Simulation summary

formula & space group & method & result \\
\hline
IrMn₃Ag₂ & Pm, #6 & DFT-PBEsol & V/N 14.5 Å³ per atom \\
Ag₂PdHg₂Cl₈ & C2/m, #12 & rVV10 & formation energy from the elements -0.65 eV atom⁻¹ \\